{"formula": "β-Si3N4(0001) with 6.0 OH and 6.0 NH per nm², carrying the product of O-H* + Ru(EtCp)2 → O-Ru(EtCp)* + EtCpH", "case": "H2 adsorbed, 1.50 nm² cell", "xc": "transition-state theory on ωB97M-V//r²SCAN+rVV10", "remark": "not checked against measurements; includes a rearrangement of the surface; the slab has a lower form", "Arrhenius activation energy of molecular desorption at 250 °C [eV]": 0.31, "log10[k_des,mol (s⁻¹)] at 150 °C": 11.4, "log10[k_des,mol (s⁻¹)] at 250 °C": 12.1, "log10[k_des,mol (s⁻¹)] at 350 °C": 12.6, "log10[k_des,mol (s⁻¹)] at 450 °C": 12.9}
{"formula": "amorphous SiO2 with 4.1 OH per nm²", "case": "Mo(CO)6 adsorbed on a full inhibitor layer of trimethoxy(propyl)silane (bound by Si(nPr)(OMe)3 + H* → SiC5H13O2* + CH4O; 2.8 per nm²), less one molecule per cell,, 1.45 nm² cell", "xc": "transition-state theory on rev-vdW-DF2//r²SCAN+rVV10", "remark": "not checked against measurements; one patch of a glass that a learned potential made; the slab has a lower form; with estimated vibrations", "Arrhenius activation energy of molecular desorption at 250 °C [eV]": 0.45, "log10[k_des,mol (s⁻¹)] at 150 °C": 11.0, "log10[k_des,mol (s⁻¹)] at 250 °C": 12.1, "log10[k_des,mol (s⁻¹)] at 350 °C": 12.8}
{"formula": "clean W(110)", "case": "HfCl4 adsorbed on a full inhibitor layer of benzotriazole (bound by benzotriazole → C6H5N3*; 2.0 per nm²), less one molecule per cell,, cell footprint 1.48 nm²", "xc": "transition-state theory on optB88-vdW//r²SCAN+rVV10", "remark": "not checked against measurements; with estimated vibrations", "Arrhenius activation energy of molecular desorption at 250 °C [eV]": 2.84, "log10[k_des,mol (s⁻¹)] at 150 °C": -15.5, "log10[k_des,mol (s⁻¹)] at 250 °C": -9.1, "log10[k_des,mol (s⁻¹)] at 350 °C": -4.7}
{"formula": "amorphous Al2O3 with 7.2 OH per nm²", "case": "trimethylgallium adsorbed on a full inhibitor layer of (dimethylamino)trimethylsilane (bound by SiMe3(NMe2) + H* → SiC3H9* + C2H7N; 2.7 per nm²), less one molecule per cell,, 1.11 nm² cell", "xc": "transition-state theory on ωB97M-V//r²SCAN+rVV10", "remark": "not checked against measurements; one patch of a glass that a learned potential made; the slab has a lower form; with estimated vibrations", "Arrhenius activation energy of molecular desorption at 250 °C [eV]": 1.28, "log10[k_des,mol (s⁻¹)] at 150 °C": 4.5, "log10[k_des,mol (s⁻¹)] at 250 °C": 7.4, "log10[k_des,mol (s⁻¹)] at 350 °C": 9.4}
{"formula": "amorphous HfO2 film surface with an areal OH density of 6.7/nm²", "case": "1,3-dimethylimidazol-2-ylidene adsorbed, cell footprint 1.19 nm²", "xc": "transition-state theory on r²SCAN+rVV10", "remark": "not checked against measurements; one patch of a glass that a learned potential made", "Arrhenius activation energy of molecular desorption at 250 °C [eV]": 1.57, "log10 A (s⁻¹), molecular desorption, 250 °C": 17.8, "log10[k_des,mol (s⁻¹)] at 150 °C": -0.9, "log10[k_des,mol (s⁻¹)] at 250 °C": 2.7, "log10[k_des,mol (s⁻¹)] at 350 °C": 5.1, "log10[k_des,mol (s⁻¹)] at 450 °C": 6.8}
{"formula": "clean (100) surface of TiN", "case": "MoCl5 adsorbed on a full inhibitor layer of butanethiol (bound by BuSH → C4H9S* + ½ H2; 5.6 per nm²), cell footprint 1.78 nm²", "xc": "transition-state theory on r²SCAN+rVV10", "remark": "not checked against measurements; the adsorbed precursor is ionized, so this holds only at about one per cell; the reference layer relaxed to a lower form; with estimated vibrations", "Arrhenius activation energy of molecular desorption at 400 °C [eV]": 0.87, "log10 A (s⁻¹), molecular desorption, 400 °C": 16.8, "log10[k_des,mol (s⁻¹)] at 250 °C": 8.4, "log10[k_des,mol (s⁻¹)] at 400 °C": 10.3, "log10[k_des,mol (s⁻¹)] at 550 °C": 11.5}
{"formula": "clean Ru(0001)", "case": "(ethylcyclopentadienyl)(pyrrolyl)ruthenium adsorbed on a full inhibitor layer of aniline (bound by aniline → C6H6N* + ½ H2; 1.9 per nm²), less one molecule per cell,, cell footprint 1.57 nm²", "xc": "transition-state theory on rev-vdW-DF2//r²SCAN+rVV10", "remark": "not checked against measurements; with estimated vibrations", "Arrhenius activation energy of molecular desorption at 250 °C [eV]": 3.32, "log10[k_des,mol (s⁻¹)] at 150 °C": -21.5, "log10[k_des,mol (s⁻¹)] at 250 °C": -13.9, "log10[k_des,mol (s⁻¹)] at 350 °C": -8.8}
{"formula": "clean Mo(110)", "case": "MoO2Cl2 adsorbed on a full inhibitor layer of trimethylamine (bound by NMe3 → C3H8N* + ½ H2; 3.3 per nm²), cell footprint 1.54 nm²", "xc": "transition-state theory on optB88-vdW//r²SCAN+rVV10", "remark": "not checked against measurements; with estimated vibrations", "Arrhenius activation energy of molecular desorption at 400 °C [eV]": 4.24, "log10[k_des,mol (s⁻¹)] at 250 °C": -22.7, "log10[k_des,mol (s⁻¹)] at 400 °C": -13.5, "log10[k_des,mol (s⁻¹)] at 550 °C": -7.8}
{"formula": "hydroxylated m-ZrO2(-111) with 4.5 bridging OH/nm²", "case": "tricarbonyl(trimethylenemethane)ruthenium adsorbed on a full inhibitor layer of trimethoxy(propyl)silane (bound by Si(nPr)(OMe)3 + H* → SiC5H13O2* + CH4O; 2.3 per nm²), less one molecule per cell,, cell footprint 1.33 nm²", "xc": "transition-state theory on ωB97M-V//r²SCAN+rVV10", "remark": "not checked against measurements; with estimated vibrations", "Arrhenius activation energy of molecular desorption at 250 °C [eV]": 1.16, "log10[k_des,mol (s⁻¹)] at 150 °C": 3.0, "log10[k_des,mol (s⁻¹)] at 250 °C": 5.7, "log10[k_des,mol (s⁻¹)] at 350 °C": 7.4}
{"formula": "Si0.5Ge0.5(100), with OH on each dimer's Si and H on its Ge, on alternate sides of the row", "case": "aniline adsorbed, 1.22 nm² cell", "xc": "transition-state theory on optB88-vdW//r²SCAN+rVV10", "remark": "not checked against measurements; one random arrangement of the alloy", "Arrhenius activation energy of molecular desorption at 250 °C [eV]": 0.75, "log10[k_des,mol (s⁻¹)] at 150 °C": 8.6, "log10[k_des,mol (s⁻¹)] at 250 °C": 10.4, "log10[k_des,mol (s⁻¹)] at 350 °C": 11.5, "log10[k_des,mol (s⁻¹)] at 450 °C": 12.3}